| crystal | space group | method | static k value |
|---|---|---|---|
| MgCd3Si4P8 | Cc | HSEsol | 10.8 |
| InSb2S4Cl | C2/m | r2SCAN+rVV10 | 53.0 |
| SrThP2 | R-3m | r2SCAN+rVV10 | 26.8 |
| Mg5Sn3(CN2)2N6 | R-3m | r²SCAN | 16.0 |
| NiSiO3 | R-3 | r2SCAN+U, with HSE06's ε∞ | 9.7 |
| ZnSi2O5 | Cccm | r²SCAN | 4.8 |
| HfV2O7 | Pa-3 | r2SCAN+U+rVV10 | 14.2 |
| Zn2I5Cl | Pmma | r2SCANh | 6.3 |